DFT results

Q: What does DFT-PBEsol give for In incorporated on the Ta sublattice (11-fold site) in orthorhombic pentatantalum trisilicide (Ta$_{5}$Si$_{3}$) in Fmmm, no. 69 (1 out of 20)?
A: The substitution energy is 2.9 eV.